Computed values

defect chalcopyrite cadmium aluminum selenide, (001) plane strained biaxially by +1.6% by r²SCAN => ε⊥ (normal to the (001) plane) -1.938 %
strontium aluminum niobate (Sr2AlNbO6) in Fm-3m, (001) plane strained biaxially by -1.5% by AM05 => electron effective mass m* 0.82 m₀
Mg2YSbO6 in R3, on the lattice of Mg2YBiO6 by LDA (remark: doubtful) => hole effective mass (harmonic mean over directions) 3.147 m₀
KPtH3 (potassium platinum hydride) in P63/mmc by HSE => atomic volume 15.2 Å^3/atom
AgFeRh4Al2 intermetallic in P4/mmm by r²SCAN => DOS within ~0.2 eV of EF 0.411 states/eV per atom, spin polarization near the Fermi level -26.60 %, GH 83.94 GPa, Hill Young's modulus EH 221.2 GPa, c11 325.6 GPa, c12 115.3 GPa
LiTaIrAl intermetallic in F-43m by GGA-PBEsol (remark: without LO-TO splitting) => highest Γ-point phonon frequency 457 cm-1
ordered Cu2Al0.5In0.5S3 in Cm, ε = +2% along [001], all other strain components zero by r²SCAN => nearest-neighbor distance averaged over all atoms 2.291 Å, shortest Cu–neighbor distance in the first coordination shell 2.261 Å, maximum distance from Cu to its first-shell neighbors 2.369 Å
CaO8Se2Tl2 in R-3m by HSE (remark: doubtful: the cell is unstable against strain in DFT) => c11 38.75 GPa, c12 38.58 GPa, c13 8.17 GPa, c33 16.85 GPa, c44 4.18 GPa
BiGe2ScTe5 in P3m1 by LDA (remark: doubtful: it includes the strain energy of another functional's geometry) => formation enthalpy -0.41 eV per atom
Cd6SSe2Te3 in Pmm2 by HSE => theoretical minimum direct band gap 1.419 eV
RhCoRu2Ni2 intermetallic in Cm, under 4 GPa pressure by LDA => DOS within ~0.4 eV of EF 1.478 states/eV per atom, spin polarization near the Fermi level -5.38 %, largest local spin magnetic moment μ_spin 1.029 μ_B
RuCo2Ni intermetallic in Cm, (010) plane strained biaxially by +1.5% by GGA-PBEsol (remark: doubtful) => E_strained − E_unstrained 6.202 meV per atom
Sr3NiN2O in P4/mmm by vdW-DF-cx => largest local spin magnetic moment μ_spin 0.946 μ_B
In2AlS4 (indium aluminum sulfide) in I-4, at the lattice parameters of In2AlSe4 by MS-B86bl => theoretical band gap 0.00 eV
BaO6RhTe in P312 by GGA-PBEsol => formation enthalpy -1.57 eV per atom
CaScCu2Ge2 (calcium scandium copper germanide) in P-3m1 by MACE-MPA-0 (machine-learned potential) => formation enthalpy -0.57 eV per atom
bilayer Ruddlesden–Popper Co2La3O7 by r²SCAN+rVV10 (remark: doubtful) => atomic volume 12.0 Å^3/atom
Bi2GeSb2Se7 in P3m1 by r²SCAN+rVV10 => hole effective mass (harmonic mean over directions) 0.258 m₀
LiLaPd in P-62m by LAK => DOS within ~0.2 eV of EF 0.529 states/eV per atom
C5FeO5 in C2/c, under 1 GPa pressure by LDA (remark: doubtful) => hole effective mass (harmonic mean over directions) 6.231 m₀
Nb5Se4 (niobium selenide) in I4/m by GFN1-xTB (tight binding) => atomic volume 18.1 Å^3/atom
BaFeLuO6Sr in F-43m by TM (remark: doubtful) => hole effective mass (harmonic mean over directions) 1.562 m₀
AgNi8In3 intermetallic in R3m by PET-OMat-S (machine-learned potential) => lowest q = 0 optical phonon frequency ν_opt (minus sign if imaginary) 62.08 cm-1
Nb2Ru3IrCo2 intermetallic in Pmm2 by GGA-PBEsol => formation enthalpy -0.24 eV per atom